Within r2SCAN+rVV10//rev-vdW-DF2, SiH<sub>3</sub>* on Si-precovered Ru(10-15), 5.9 Si nm⁻² (1.35 nm² cell) (remark: the same calculation in rev-vdW-DF2 missed its lab check on clean surfaces; an adsorbed state may be short-lived) is found to have a coverage-induced change in adsorption energy from the clean surface (positive if weaker) of 0.00 eV.